First-principles data

- MgSc2Pd3 [P4/mmm], at 10 GPa: DFT-HSE06 (remark: doubtful) density of states within about 0.2 eV of the Fermi level 0.428 states/eV per atom
- FeCo2Ga [Fm-3m], under biaxial strain of +2.4% in the (001) plane, other dimensions fixed: DFT (LDA) density of states within about 0.2 eV of the Fermi level 0.406 states/eV per atom, mean Fermi velocity 4.699 10⁵ m/s, spin polarisation near the Fermi level 10.02 %, largest spin moment on one atom 2.911 μB
- NaRh3B [P6/mmm]: DFT-r2SCAN (remark: doubtful) density of states within about 0.2 eV of the Fermi level 0.915 states/eV per atom
- SrAgBi [P-6m2]: DFT-PBEsol density of states within about 0.2 eV of the Fermi level 0.262 states/eV per atom, mean Fermi velocity 3.957 10⁵ m/s
- Au3GaAlSb5 [R3m], on the lattice of In3GaAlSb5: DFT-PBEsol density of states within about 0.2 eV of the Fermi level 0.600 states/eV per atom
- BaNi2Cd [R-3m]: TM density of states within about 0.2 eV of the Fermi level 0.656 states/eV per atom, mean Fermi velocity 4.484 10⁵ m/s
- Pt5Al3 [Cmmm]: optB86b-vdW density of states within about 0.2 eV of the Fermi level 0.307 states/eV per atom
- HfNb2Mo3 [Amm2]: WC density of states within about 0.2 eV of the Fermi level 0.902 states/eV per atom
- ordered Sn0.5Ge0.5As [I-42d], at the lattice parameters of ZnGeAs2: DFT-r2SCAN density of states within about 0.2 eV of the Fermi level 0.749 states/eV per atom
- PtAl6Ge2 [P-62m]: OFR2 density of states within about 0.2 eV of the Fermi level 0.279 states/eV per atom
- La3RhAl3Sn2 [P-62m]: PBEsol+SOC density of states within about 0.2 eV of the Fermi level 0.422 states/eV per atom
- Hf3TaN [Pm-3m]: DFT-HSE06 density of states within about 0.2 eV of the Fermi level 0.380 states/eV per atom, shear modulus (Hill average) 104.8 GPa, Young's modulus (Hill average) 262.0 GPa, elastic constant C11 274.8 GPa, elastic constant C12 124.4 GPa, elastic constant C44 130.9 GPa